First-principles data

hybrid DFT (HSE06) run on Rb2Tl4TaNbSe8 [P-42m] (remark: doubtful: it includes the strain energy of another functional's geometry) finished: RbTl2NbSe4–RbTl2TaSe4 mixing energy (I-42m endmembers as reference) = 0.005 meV per atom
hybrid DFT (HSE06) run on Rh2NiZn3 [P-3m1], (10-10) facet, slab thickness = 10.8 Å finished: DOS near EF (about ±0.2 eV) = 0.454 states/eV per atom
SG4 run on TiTa [P4/nmm], (100) facet, slab thickness = 14.7 Å finished: WF = 3.51 eV
optPBE-vdW run on CaRhCoP2 [I-4m2], (100) facet, slab thickness = 7.8 Å finished: magnetization M = 0.00 μB/atom
DFT (LDA) run on FePt3 [I4/mmm], (100) facet, slab thickness = 7.7 Å finished: WF = 5.41 eV
optB88-vdW run on Sr2Zr2Sb2OF2 [I4/mmm], neutral native F interstitial, 36-site supercell finished: DOS near EF (about ±0.4 eV) = 0.284 states/eV per atom
hybrid DFT (HSE06) run on tetragonal barium dioxide, (100) facet, slab thickness = 15.1 Å finished: VBM depth below vacuum = 4.36 eV
DFT (PBEsol) run on Pb3Sn3SeTe5 [P2/m] (remark: without LO-TO splitting) finished: maximum zone-center phonon frequency (no LO-TO splitting) = 132 cm⁻¹
MS-B86bl run on SrPt3P [C2/m] finished: DOS near EF (about ±0.4 eV) = 0.406 states/eV per atom
rVV10 run on Al2S2ClBr [Cm], substitutional Te on the S site (site 2 of 2), 1 out of 12 finished: substitution energy E_sub = 1.53 eV
hybrid DFT (HSE06) run on A15 Ti3Ir, substitutional Ga on the Ti site, 1 out of 24 finished: DOS near EF (about ±0.4 eV) = 0.764 states/eV per atom
hybrid DFT (HSE06) run on Mn2N (dimanganese nitride) [P-31m] finished: maximum local spin moment = 3.179 μB [experiment: Mn2N (orthorhombic, Pbcn): ordered moment = 1.6 μB (for Mn, 120 K)]